Al₃PAs₂ [Imm2], under an applied pressure of 1.5 GPa; GGA-PBEsol; computed smallest direct gap 1.425 eV
PdLi₂H₄ [I4/mmm]; HSE06@PBE; computed smallest direct gap 3.314 eV
TiHfGe₂O₈ [Cm]; PBEsol0; computed smallest direct gap 5.232 eV
ZnP₂O₆ [C2/c]; HSE06@PBE; computed smallest direct gap 6.671 eV
cubic CsO₄Cl, +2.4% (001) biaxial strain; GW (G0W0 from PBEsol); computed smallest direct gap 8.555 eV
BiSb₃Se₃Te₃, freestanding sheet, uniaxial strain of +2% in the sheet plane, transverse to the shortest primitive vector; LDA; computed smallest direct gap 0.933 eV
Ga₂InYO₆ [R3], cell parameters taken from ScInGa₂O₆; r²SCAN; computed smallest direct gap 3.766 eV
thortveitite (Sc₂Si₂O₇), +3% (001) biaxial strain; HSE; computed smallest direct gap 6.393 eV